| crystal | theory | remark | ΔrE for separately adsorbed species [eV] |
|---|---|---|---|
| the reaction CCHCHCHC* → CHCHCHC* + C* on Rh(100) | RPBE//rev-vdW-DF2 | not checked against measurements | -0.29 |
| reaction Ir(CH2CHCHCH2)(Cp)* + H* → Ir(CH2CHCHCH2)* + CpH* on Ir(100) | rev-vdW-DF2 | this method puts whole depositions too far uphill | -3.72 |
| reaction Ru(C6H6)* → Ru* + C6H6* on Al/Ru-terminated RuAl(110) | optB88-vdW//rev-vdW-DF2 | this method puts whole depositions too far uphill | 0.67 |
| fragmentation of adsorbed CH2C(C)CH2 into CH2CC and CH2 adspecies on Al-terminated NiAl(100) | optB88-vdW//rev-vdW-DF2 | not checked against measurements | 0.09 |